First-principles data

## Ta2NbVO10 (space group Pm, monoclinic)
LDA+U results
remark: doubtful: it includes the strain energy of another functional's geometry
mixing enthalpy with respect to P2/m TaNbO5 and P2/m TaVO5: 0.185 meV atom⁻¹

## B2PAs (space group P-4m2, tetragonal), neutral H interstitial, 32-atom supercell, referenced to the pure elements
AM05 results
remark: doubtful: it includes the strain energy of another functional's geometry
formation enthalpy: 2.23 eV

## Hf3Zr2TiN6 (space group C2/m)
MACE-MPA-0 (machine-learned potential) results
G_VRH: 133.0 GPa
Young's modulus (Voigt–Reuss–Hill average): 342.6 GPa
ν_VRH: 0.288
longitudinal sound speed in the polycrystalline material: 6.637 km s⁻¹
aggregate shear-wave velocity V_S: 3.619 km s⁻¹
Debye temperature derived from elastic moduli: 531.1 K

## In2C3N6 (space group R-3c, rhombohedral)
DFT-PBEsol results
mean high-frequency relative permittivity: 4.176
polarization-averaged long-wavelength refractive index: 2.043
optical birefringence (extraordinary minus ordinary): 0.644